Computed values

beta-GaS in P63/mmc, Zn substituting for Ga, under +0.8% of biaxial strain in the (0001) plane, 1 in 16
functional: PBE+D3(BJ)
remark: doubtful
net spin moment of the cell: 0.221 μB
largest spin moment on one atom: 0.018 μB

rhombohedral MnZnSe₂ in R3m, neutral Zn monovacancy (VZn), 28-atom supercell
functional: DFT (PBEsol)
remark: not the ground state
mean outward shift of the defect site's first shell of neighbours: -0.062 Å
largest shift of a host atom: 0.107 Å

rhombohedral Ga₂PAs in R3m, neutral antisite Ga on the As sublattice (GaAs) (site 2 of 2), 32-atom supercell, referenced to the pure elements
functional: DFT (PBE)
remark: doubtful: it includes the strain energy of another functional's geometry
defect formation energy: 1.7 eV

(110) cubic Li₂AgSn surface in F4̄3m, d_slab = 7.0 Å
functional: r2SCAN+rVV10
work function: 4.1 eV

tetragonal Ba₄HfZrSi₄O₁₆ in P4
functional: SevenNet-0 (machine-learned potential)
highest zone-centre vibration of the computed cell: 1000 cm⁻¹
energy of mixing from Ba2HfSi2O8 and Ba2ZrSi2O8 in the P4bm structure: -0.108 meV/atom

monoclinic SrPb in P2₁/m
functional: DFT (r2SCAN)
density of states within about 0.4 eV of the Fermi level: 0.395 states/eV per atom

(112̄0) O3-sodium cobalt oxide surface in R3̄m, d_slab = 5.8 Å
functional: DFT (r2SCAN)
computed band gap: 0.5 eV

V3Sb2 in R-3m
functional: DFT (r2SCAN)
volume: 18 Å³ per atom

tetragonal LaCuOSe (lanthanum copper oxyselenide) in P4/nmm, (100) facet, d_slab = 4.0 Å
functional: HSE03
ionization potential: 4.5 eV

(112̄0) CuPt-ordered InGaAs₂ surface in R3m, d_slab = 8.4 Å
functional: PBE+D3
computed band gap: 0.9 eV
experiment: Ga0.5In0.5As (alloy): band gap 0.8 eV (polycrystal, 100 K, direct, n = 5e16 to 2.5e18 cm-3, photoconductivity)

hexagonal HfTaN₂ in P6̄m2, C incorporated on the N sublattice (CN), substitution level 1/18
functional: DFT (LDA)
lattice constant a: 3.009 Å
lattice constant c: 5.460 Å
mean distance from the doped site to its 6 nearest neighbours: 2.204 Å
change in volume per atom: 0.308 %

InN in F-43m, (110) surface, 8.9 Å film
functional: DFT (r2SCAN)
electron affinity: 4.7 eV
experiment: InN (P63mc): electron affinity 5.8 eV (approximate)

Sr2CoNiO5 in P4/mmm
functional: WC
energy of formation: -2.0 eV per atom

rhombohedral InGaAsSb in R3m, neutral antisite Ga on the Sb sublattice (GaSb), 28-atom supercell, referenced to the pure elements
functional: revPBE+D3(BJ)
remark: doubtful: it includes the strain energy of another functional's geometry
defect formation energy: 1.4 eV

(001) monoclinic IrCoSi₂ surface in P2₁, d_slab = 9.3 Å
functional: DFT (PBE)
work function: 4.7 eV

2H-molybdenum(IV) selenide, neutral Mo monovacancy (VMo), supercell of 24 atoms, under molybdenum-rich conditions
functional: MACE-MPA-0 (machine-learned potential)
remark: doubtful: it includes the strain energy of another functional's geometry
defect formation energy: 3.9 eV

(100) tetragonal Pd₃Ag surface in I4/mmm, d_slab = 3.9 Å
functional: DFT (r2SCAN)
density of states within about 0.2 eV of the Fermi level: 1.272 states/eV per atom

TaMoS2Se2 in P-6m2
functional: rev-vdW-DF2
density of states within about 0.4 eV of the Fermi level: 0.467 states/eV per atom

(101̄0) wurtzite zinc monoxide surface, d_slab = 11.2 Å
functional: HSE06@PBE
computed band gap: 2.6 eV
experiment: bulk ZnO (hexagonal, P63mc): band gap 3.3 eV

YScN2 in P3m1, Al substituting for Sc (site 3 of 3), 1 in 9
functional: DFT (PBE)
lattice constant a: 3.326 Å
lattice constant c: 16.25 Å
mean distance from the doped site to its 6 nearest neighbours: 2.247 Å
change in volume per atom: -1.131 %

orthorhombic CaMgSi (calcium magnesium silicide) in Pnma, Ta incorporated on the Ca sublattice (TaCa), substitution level 1/8
functional: DFT (PBEsol)
remark: doubtful: the moment doesn't fit the electron count, so bands are partly filled on this k-mesh
net spin moment of the cell: 0.856 μB
largest spin moment on one atom: 0.273 μB

(112̄0) trigonal TaSiC₂ surface in P3m1, d_slab = 8.0 Å
functional: DFT (LDA)
remark: doubtful: it includes the strain energy of another functional's geometry
surface energy: 2.3 J/m²

hexagonal AcCl₃ (actinium(III) chloride) in P6₃/m, Sr incorporated on the Ac sublattice (SrAc), with 25% strontium
functional: DFT (r2SCAN)
lattice constant a: 7.721 Å
lattice constant c: 4.535 Å
mean distance from the doped site to its 9 nearest neighbours: 3.058 Å
change in volume per atom: -0.419 %

cubic ZrNi₄Zn in F4̄3m, Nb incorporated on the Zr sublattice (NbZr), substitution level 1/4
functional: DFT (PBE)
density of states within about 0.4 eV of the Fermi level: 0.726 states/eV per atom

orthorhombic CdZnSeS in I2₁2₁2₁, Br incorporated on the S sublattice (BrS), substitution level 1/8
functional: PET-OMAD-S+D3(BJ) (machine-learned potential)
substitution energy: 0.6 eV

(010) orthorhombic CoNiGeSi surface in Pmc2₁, d_slab = 5.8 Å
functional: RPBE
work function: 4.1 eV

cubic Na₂PtH₆ in Fm3̄m
functional: DFT (r2SCAN)
volume: 11 Å³ per atom

AlWRu in P3m1, (11-20) surface, 7.1 Å film
functional: DFT (r2SCAN)
density of states within about 0.2 eV of the Fermi level: 0.765 states/eV per atom

Y4Sc8In4CN15 in Fmm2
functional: DFT (r2SCAN)
computed widest gap near the Fermi level: 0.581 eV
computed gap between filled and empty levels: 0.000 eV

rhombohedral InGaS₂ in R3m, 2D sheet, 1L nanosheet
functional: HSE06@PBE
computed smallest direct gap: 2.957 eV

(112̄0) trigonal RuWN₂ surface in P3m1, d_slab = 5.6 Å
functional: DFT (LDA)
work function: 4.6 eV

FeCo₂, (0001)-oriented slab, ≈12-Å-thick layer, film plane {111} in the underlying cubic frame, outermost Co exchanged for Pt
functional: DFT (PBE)
work function: 5.1 eV